Computed values

monoclinic Ga5BAs6 (#8), neutral Li_i, 72-atom supercell, elemental reference states
functional: GGA-PBEsol
remark: doubtful
formation energy: -0.08 eV

trigonal Mg6RhIn2 (#157), Cd_In, substituted fraction x = 1/12
functional: r²SCAN
remark: doubtful
density of states within about 0.4 eV of the Fermi level: 0.352 states/eV per atom

CaFeTeO6 (P312), neutral Ca interstitial, 27-atom cell, from the pure elements
functional: LAK
remark: doubtful: it includes the strain energy of another functional's geometry
formation energy: -6.01 eV

InAl2As3 (Pmn21), (100) surface, 4.1 Å film
functional: GGA-PBEsol
calculated smallest direct gap: 1.816 eV

tetragonal SrZn3Ga (#107), neutral V_Ga, 25-atom supercell, elemental reference states
functional: r²SCAN
formation energy: 1.40 eV

orthorhombic RhIn5 (#51), neutral N_i, 24-atom supercell, Rh-rich conditions
functional: r²SCAN
formation energy: 1.08 eV

BeNi2Si (P4/mmm), neutral Si vacancy, 32-atom cell, from the pure elements
functional: GGA-PBEsol
formation energy: 1.20 eV

ZrCu2Ga (Fm-3m)
functional: GGA-PBEsol
elastic constant C44: 58.00 GPa
Poisson's ratio (Hill average): 0.370
longitudinal speed of sound in a polycrystal: 4.915 km/s
transverse speed of sound in a polycrystal: 2.234 km/s
elastic Debye temperature: 307.4 K